crystal, system, theory, remark, "excess energy per surface area (mean of both faces, relative to the crystal) [J/m²]", energy relative to the bulk monoclinic (P21/c) phase [meV per cation], "energy change from the bare film (per pair of charges put on the faces, negative if favorable) [eV]"
unsupported 8-cation-layer (101) slab cleaved from ferroelectric o-ZrO₂ (Pca21), "polar axis c, with 1 × (O²⁻ added on the positive face and O²⁻ taken off on the negative face) per 37 Å² cell", PBEsol on r2SCAN+rVV10 geometries, not checked against measurements; includes the effect of the field from its faces' net charge, 1.662, 533.2, -0.562